Hf2SnS6, sheet, on the lattice of Hf2TiS6 | PBEsol | calculated band gap: 0.89 eV
vanadyl phosphate (VPO₅) (space group C2/c) | r2SCAN | lattice constant a: 7.155 Å | lattice constant b: 7.166 Å | lattice constant c: 6.984 Å | density: 3.436 g/cm³ | mean distance to the nearest neighbour: 1.604 Å | β of the conventional cell: 119.1 °
Pd₃YN₂I₂ (space group Cc), -1.5% biaxial strain in the (001) plane | vdW-DF-C09 | density of states within about 0.4 eV of the Fermi level: 0.420 states/eV per atom
rock-salt barium selenide, +1.5% biaxial strain in the (001) plane | PBE | calculated smallest direct gap: 2.215 eV; vs lab value: unstrained BaSe (NaCl structure, Fm-3m): smallest direct gap = 3.66 eV (2 K, at X)
Zr₂Pb₃Se₇ (space group I4/mmm) | PBEsol | volume: 27.5 Å³/atom
SnSi₃O₈ (space group C2/m), -1% biaxial strain in the (010) plane | PET-OMat-S (machine-learned potential) | energy relative to the unstrained cell: 2.278 meV/atom | mean in-plane stress, positive in tension: -4.189 GPa
VHfTaC3 (space group P-3m1), +0.8% uniaxial strain along [0001] | PET-OMat-S (machine-learned potential) | energy relative to the unstrained cell: 0.816 meV/atom | uniaxial stress, positive in tension: 3.109 GPa
Os₂ThGe₂ (space group I4/mmm) | SevenNet-0 (machine-learned potential) | volume: 18.7 Å³/atom
Al₁₂CuRu (space group Amm2), at 10 GPa | PBE | density of states within about 0.4 eV of the Fermi level: 0.394 states/eV per atom
stannite HgCu₂GeS₄ (space group I4̄2m), +2.25% uniaxial strain along [110], other dimensions held | r2SCAN | energy relative to the unstrained cell: 3.627 meV/atom | uniaxial stress, positive in tension: 2.790 GPa
K2NiF4 (space group I4/mmm) | PBE+U | largest spin moment on one atom: 1.812 μB; vs lab value: ordered moment = 2 μB (K2NiF4 type, for Ni)
rock-salt thallium(I) iodide | LDA | shear modulus (Hill average): 8.88 GPa | Young's modulus (Hill average): 23.58 GPa | energy relative to the Cmcm structure: 18.36 meV/atom | Poisson's ratio (Hill average): 0.328
Zr₂Ge₂TeO (space group P4mm), at 10 GPa | PBE | volume: 17.4 Å³/atom
Nb2AsP (space group Imm2), +3% shear strain between [010] and [100] | PBEsol (remark: doubtful) | density of states within about 0.2 eV of the Fermi level: 0.173 states/eV per atom | mean Fermi velocity: 3.096 10⁵ m/s
InScS₃, freestanding sheet | PBE (remark: doubtful) | electron affinity: 4.14 eV
FeNbP (space group Pnma) | PBE | largest spin moment on one atom: 0.000 μB